| formula | system | method | remark | Mg 2p3/2 binding energy (referenced to the vacuum level of the adsorbate-free surface, calibrated to one measured line) [eV] |
|---|---|---|---|---|
| α-cristobalite SiO2(101) slab with single (Q3) silanols at a coverage of 4.9 nm⁻² | Mg atom (in C5H5MgO3; bonded to C, and to 4 O of the surface) of the adsorbed product of the step O-Mg(C5H5)* + O3 → O-Mg(C5H5O3)* (earlier: MgCp2 binds at O-H and loses Cp as CpH), adsorbate coverage of 0.61 per nm² | HSE06 ΔSCF on r2SCAN+rVV10 geometries | its lab check passed, but had no case like this; its calibration, in a metal, may not carry over; the product may have lower forms | 56.01 |